Computed values

Formula & Symmetry & Method & Result \\
\hline
K2TlBi & Pbcm & r²SCAN+rVV10 & states at the Fermi level per eV per atom of its element (Tl 6s) 0.043; states at the Fermi level per eV per atom of its element (Tl 6p) 0.22; states at the Fermi level per eV per atom of its element (Bi 6s) 0.005; states at the Fermi level per eV per atom of its element (Bi 6p) 0.92 \\
Cs2TlAg2Br7 & I4/mmm, No. 139 & r²SCAN+rVV10 & states at the Fermi level per eV per atom of its element (Tl 6s) 0.00; states at the Fermi level per eV per atom of its element (Tl 6p) 0.001; states at the Fermi level per eV per atom of its element (Ag 4d) 0.29; states at the Fermi level per eV per atom of its element (Br 4p) 0.21 \\
HfTa5C6 & C2/m, No. 12 & r2SCAN & states at the Fermi level per eV per atom of its element (Hf 5d) 0.25; states at the Fermi level per eV per atom of its element (Ta 5d) 0.44; states at the Fermi level per eV per atom of its element (C 2p) 0.15 \\
ScTiCu & P4/nmm, No. 129 & r2SCAN & states at the Fermi level per eV per atom of its element (Sc 3d) 1.57; states at the Fermi level per eV per atom of its element (Ti 3d) 1.01; states at the Fermi level per eV per atom of its element (Cu 3d) 0.15 \\
RhPdSi2 & Pmc21 & r2SCAN & states at the Fermi level per eV per atom of its element (Rh 4d) 0.31; states at the Fermi level per eV per atom of its element (Pd 4d) 0.18; states at the Fermi level per eV per atom of its element (Si 3p) 0.18 \\
BaAu2Ge2 & I4/mmm, No. 139 & r2SCAN & states at the Fermi level per eV per atom of its element (Ba 5d) 0.49; states at the Fermi level per eV per atom of its element (Au 5d) 0.13; states at the Fermi level per eV per atom of its element (Ge 4s) 0.081; states at the Fermi level per eV per atom of its element (Ge 4p) 0.54 \\
La8Ru2Rh3 & C2/m, No. 12 & r2SCAN & states at the Fermi level per eV per atom of its element (La 5d) 0.60; states at the Fermi level per eV per atom of its element (La 4f) 0.054; states at the Fermi level per eV per atom of its element (Ru 4d) 0.22; states at the Fermi level per eV per atom of its element (Rh 4d) 0.096 \\
YIr3Zn2 & P6/mmm & r2SCAN & states at the Fermi level per eV per atom of its element (Y 4d) 0.44; states at the Fermi level per eV per atom of its element (Ir 5d) 1.13; states at the Fermi level per eV per atom of its element (Zn 3d) 0.051 \\
V6WGe & Amm2, No. 38 & r2SCAN & states at the Fermi level per eV per atom of its element (V 3d) 1.01; states at the Fermi level per eV per atom of its element (W 5d) 0.47; states at the Fermi level per eV per atom of its element (Ge 4s) 0.031; states at the Fermi level per eV per atom of its element (Ge 4p) 0.18 \\
Ba2InRhO6 & Fm-3m, No. 225 & r2SCAN & states at the Fermi level per eV per atom of its element (Ba 5d) 0.076; states at the Fermi level per eV per atom of its element (In 5s) 0.002; states at the Fermi level per eV per atom of its element (In 5p) 0.029; states at the Fermi level per eV per atom of its element (Rh 4d) 1.96; states at the Fermi level per eV per atom of its element (O 2p) 0.31 \\
ScCo2P2 & I4/mmm, No. 139 & r2SCAN & states at the Fermi level per eV per atom of its element (Sc 3d) 0.37; states at the Fermi level per eV per atom of its element (Co 3d) 0.43; states at the Fermi level per eV per atom of its element (P 3p) 0.12 \\
Ag12Au6Al & R-3, No. 148 & r2SCAN & states at the Fermi level per eV per atom of its element (Ag 4d) 0.049; states at the Fermi level per eV per atom of its element (Au 5d) 0.084; states at the Fermi level per eV per atom of its element (Al 3p) 0.64 \\